Within LAK on r²SCAN geometries, a Zn atom (neighbours O at 1.93, 1.98 and 2.02 Å; H at 1.66 Å; nearest metal Ga at 2.89 Å; 1.66 Å from the defect) at interstitial H (charge -1; as H on metal; nearest metals Zn at 1.7 Å, Zn at 1.7 Å, Ga at 2.2 Å, In at 2.8 Å and In at 3.0 Å) in InGaZnO4 in the amorphous state (remark: such values missed their lab check; a learned potential made the glass; usually not the lowest form at this charge) is found to have an electric quadrupole interaction constant C_Q(⁶⁷Zn) of 16.1 MHz and a quadrupolar asymmetry parameter ηQ of 0.53.
Within HSE06 on r²SCAN geometries, a Zn atom (bonded to 4 O; 3.23 Å from the defect) at an O vacancy holding two H (charge 0; as two H on metals; the missing O was bonded to 2 Ga and 1 Zn; nearest metals Zn at 1.9 Å, Ga at 1.9 Å, Ga at 2.1 Å, Ga at 3.0 Å and Ga at 3.1 Å) in a-In–Ga–Zn–O with cation ratio In:Ga:Zn = 1:1:4 (remark: such values missed their lab check; a learned potential made the glass; includes a lasting rearrangement of the glass) is found to have an electric quadrupole interaction constant C_Q(⁶⁷Zn) of 26.8 MHz.
Within HSE06 on r²SCAN geometries, a Zn atom (bonded to 3 O and 1 H; to 4 O without the defect; 1.78 Å from the defect) at an O vacancy holding two H (charge 0; as two H on metals; the missing O was bonded to 1 In, 1 Ga and 2 Zn; nearest metals Ga at 1.8 Å, Zn at 1.8 Å, Zn at 2.5 Å, In at 2.9 Å and Zn at 3.5 Å) in a-In–Ga–Zn–O with cation ratio In:Ga:Zn = 1:3:6 (remark: such values missed their lab check; a learned potential made the glass; includes a lasting rearrangement of the glass) is found to have an electric quadrupole interaction constant C_Q(⁶⁷Zn) of 25.7 MHz.
Within HSE06 on r²SCAN geometries, a Zn atom (bonded to 4 O; 3.98 Å from the defect) at an O vacancy (charge 0; the missing O was bonded to 3 In and 1 Ga; nearest metals Ga at 1.6 Å, In at 1.9 Å, In at 2.4 Å, In at 2.4 Å and Ga at 3.5 Å) in a-In–Ga–Zn–O with cation ratio In:Ga:Zn = 2:1:2 (remark: such values missed their lab check; a learned potential made the glass) is found to have an electric quadrupole interaction constant C_Q(⁶⁷Zn) of 25.2 MHz.
Within DFT (r2SCAN), a Zn atom (bonded to 4 O; 3.69 Å from the defect) at an O vacancy holding one H (charge -1; as H on metal; the missing O was bonded to 1 In and 3 Zn; nearest metals In at 1.9 Å, Zn at 1.9 Å, Zn at 2.3 Å, Zn at 2.4 Å and Zn at 3.6 Å) in In-Zn-O in the amorphous phase (In:Zn at. ratio 1:2) (remark: such values missed their lab check; a learned potential made the glass; it may ionize in a larger cell; metals trap two of the electrons, and in HSE06 such forms are almost never as stable as charge +1) is found to have an electric quadrupole interaction constant C_Q(⁶⁷Zn) of -19.9 MHz and a quadrupolar asymmetry parameter ηQ of 0.65.
Within r²SCAN with semicore states, a Zn atom (bonded to 3 O at 1.88 to 1.92 Å) in a-In–Ga–Zn–O with cation ratio In:Ga:Zn = 1:3:2 (pristine, quenched model 3) (remark: such values missed their lab check; a learned potential made the glass) is found to have an electric quadrupole interaction constant C_Q(⁶⁷Zn) of 53.3 MHz.
Within HSE06 on r²SCAN geometries, a Zn atom (bonded to 3 O; to 4 O without the defect; 2.51 Å from the defect) at an O vacancy holding two H (charge +2; as one H on metal and a hydroxyl; the missing O was bonded to 1 In and 3 Zn; nearest metals Zn at 1.9 Å, Zn at 1.9 Å, In at 2.4 Å, Zn at 2.5 Å and Zn at 3.0 Å) in amorphous In-Zn oxide (In:Zn = 1:3) (remark: such values missed their lab check; a learned potential made the glass) is found to have an electric quadrupole interaction constant C_Q(⁶⁷Zn) of 49.1 MHz.
A Zn atom (bonded to 4 O; 2.61 Å from the defect) at interstitial H (charge +1; as a hydroxyl; nearest metals Zn at 2.4 Å, In at 2.5 Å, Zn at 2.6 Å, In at 2.6 Å and In at 2.7 Å) in In-Zn-O in the amorphous phase (In:Zn at. ratio 1:1) was studied in DFT (r2SCAN) (remark: such values missed their lab check; a learned potential made the glass), where its electric quadrupole interaction constant C_Q(⁶⁷Zn) equals -9.9 MHz and its quadrupolar asymmetry parameter ηQ equals 0.87.
A Zn atom (neighbours O at 1.94, 1.95, 2.26 and 2.36 Å; H at 1.58 Å; nearest metal Ga at 2.92 Å; 1.58 Å from the defect) at interstitial H (charge -1; as H on metal; nearest metals Zn at 1.6 Å, Ga at 1.8 Å, Ga at 2.7 Å, Ga at 3.4 Å and Ga at 3.4 Å) in a-In–Ga–Zn–O with cation ratio In:Ga:Zn = 1:4:1 was studied in LAK on r²SCAN geometries (remark: such values missed their lab check; a learned potential made the glass; usually not the lowest form at this charge), where its electric quadrupole interaction constant C_Q(⁶⁷Zn) equals 28.6 MHz and its quadrupolar asymmetry parameter ηQ equals 0.65.
Within DFT (r2SCAN), a Zn atom (bonded to 4 O; 3.85 Å from the defect) at interstitial H (charge -1; as H on metal; nearest metals In at 1.9 Å, In at 2.1 Å, In at 2.9 Å, In at 3.2 Å and In at 3.7 Å) in a-In–Ga–Zn–O with cation ratio In:Ga:Zn = 3:1:1 (remark: such values missed their lab check; a learned potential made the glass; usually not the lowest form at this charge; includes a lasting rearrangement of the glass; the sign means little, as η is near 1) is found to have an electric quadrupole interaction constant C_Q(⁶⁷Zn) of 8.2 MHz and a quadrupolar asymmetry parameter ηQ of 0.99.
Within HSE06 on r²SCAN geometries, a Zn atom (bonded to 4 O at 1.94 to 2.01 Å) in a-In–Ga–Zn–O with cation ratio In:Ga:Zn = 2:1:1 (pristine, quenched model 2) (remark: such values missed their lab check; a learned potential made the glass) is found to have an electric quadrupole interaction constant C_Q(⁶⁷Zn) of 20.4 MHz.
A Zn atom (bonded to 4 O; to 5 O without the defect; 2.36 Å from the defect) at an O vacancy (charge +2; the missing O was bonded to 3 Ga and 1 Zn; nearest metals Ga at 1.9 Å, Zn at 2.4 Å, Ga at 2.4 Å, Ga at 2.5 Å and Ga at 3.2 Å) in Ga-Zn-O in the amorphous phase (Ga:Zn at. ratio 5:1) was studied in LAK on r²SCAN geometries (remark: such values missed their lab check; a learned potential made the glass), where its electric quadrupole interaction constant C_Q(⁶⁷Zn) equals -27.3 MHz.